Compound & Space group & Theory & Result \\
\hline
orthorhombic RbCu$_{2}$Br$_{3}$ & Cmcm, #63 & r2SCAN+rVV10 & bulk modulus K 20 GPa \\
monoclinic Li$_{5}$V$_{3}$O$_{8}$ & P2/m, #10 & r2SCAN+U & net spin moment 0.0 μB/atom \\
hexagonal GaAlSiO$_{4}$ & P6$_{3}$, #173 & DFT (r2SCAN) & mass density 3.11 g/cm3; decomposition energy (negative if stable) 155 meV atom⁻¹; E$_{coh}$ per atom 5.78 eV/atom \\
Mn2FeTaO6 & R3 & r2SCAN+U & mean atomic volume 11 Å³/atom \\
tetragonal NiTa$_{2}$N$_{2}$ & I4/mmm, #139 & DFT (r2SCAN) & net spin moment 0.0 μB/atom \\
RbLi₂FeF₆ & R3̄ & r2SCAN+U & mass density 3.03 g/cm3; decomposition energy (negative if stable) 18 meV atom⁻¹ \\
monoclinic ordered Ca$_{2}$Mg$_{0.5}$Hg$_{0.5}$P$_{2}$ & Cm, #8 & hybrid DFT (HSE06) & calculated smallest valence-to-conduction band separation at the same k-point 1.77 eV; mass density 3.58 g/cm3 \\
Fe5(OH)3F7 & Cm & r2SCAN+U & calculated smallest valence-to-conduction band separation at the same k-point 2.83 eV \\